{"compound": "Ni2Mn3O8", "space_group": "R-3m, No. 166", "method": "r²SCAN+U", "calculated VBM–CBM gap [eV]": 1.96}
{"compound": "LiZnBO3", "space_group": "Cc", "method": "HSE06 hybrid DFT", "formation energy [eV/atom]": -2.16}
{"compound": "AgMg2AlTe4", "space_group": "I-42m, No. 121", "method": "r²SCAN+rVV10", "elongation of the Wulff polyhedron": 1.02, "Wulff shape flatness": 1, "fraction of the Wulff shape covered by the predominant {hkl} family [%]": 50, "⟨γ⟩_Wulff [J/m²]": 0.48, "ΔE_f (5 nm particle) [eV/atom]": -0.585, "Wulff crystal sphericity": 0.93}
{"compound": "(013)-oriented Mg2Au surface", "space_group": "Pnma, No. 62", "method": "r2SCAN meta-GGA", "electron work function [eV]": 3.94}
{"compound": "TiAs2O7", "space_group": "C2/c, No. 15", "method": "r²SCAN+rVV10", "calculated density [g cm⁻³]": 4.13, "formation energy with respect to competing phases [meV/atom]": -39, "cohesive energy per atom [eV/atom]": 5.04}
{"compound": "(001)-oriented CsAs2Te4 surface", "space_group": "P1, No. 1", "method": "r2SCAN meta-GGA", "specific surface energy [J/m²]": 0.09}
{"compound": "Co16GeO3(CO3)15", "space_group": "R32, No. 155", "method": "r²SCAN+U", "bulk modulus B_0 [GPa]": 131}
{"compound": "Ba3ZnO4", "space_group": "R-3c, No. 167", "method": "HSE06 hybrid DFT", "calculated minimum vertical gap between the valence and conduction bands [eV]": 3.49, "calculated E_g (with SOC) [eV]": 3.46}
{"compound": "(01-12)-oriented Ni2O3 surface", "space_group": "R-3c, No. 167", "system": "slab: large", "method": "learned potential, on a structure that it relaxed and DFT didn't", "COOH adsorption energy from a machine learning potential (structure relaxed with that potential, not DFT) [eV]": -2.57, "HCOO adsorption energy from a machine learning potential (structure relaxed with that potential, not DFT) [eV]": -0.33, "MLIP adsorption energy difference (COOH minus HCOO) on an MLIP-relaxed structure without DFT relaxation [eV]": -2.245}
{"compound": "Ga8As7N", "space_group": "F-43m", "method": "r²SCAN+rVV10", "calculated VBM–CBM gap [eV]": 0.00}
{"compound": "(001)-oriented HfNiBi surface", "space_group": "Pmma, No. 51", "method": "BEEF-vdW, on RPBE's structures", "H adsorption energy (BEEF-vdW) [eV]": 0.54, "Cl adsorption energy (BEEF-vdW) [eV]": 0.02, "hydrogen adsorption energy minus chlorine adsorption energy with the BEEF-vdW functional [eV]": 0.53}
{"compound": "Bi7TaSi8O28", "space_group": "P1", "method": "HSE06 hybrid DFT", "calculated minimum vertical gap between the valence and conduction bands [eV]": 2.45}
{"compound": "Y4CoCu3", "space_group": "Pmm2", "method": "r2SCAN meta-GGA", "G-modulus [GPa]": 22, "modulus of elasticity [GPa]": 60}
{"compound": "V2WO8", "space_group": "Cm", "method": "r2SCAN meta-GGA", "G-modulus [GPa]": 49, "modulus of elasticity [GPa]": 126}
{"compound": "Sc2AsS", "space_group": "P63/mmc, No. 194", "method": "r2SCAN meta-GGA", "formation energy [eV/atom]": -1.84}
{"compound": "Lu4GeSe3", "space_group": "I4/mmm, No. 139", "method": "r2SCAN meta-GGA", "magnetic moment per atom [Bohr magnetons per atom]": 0.00}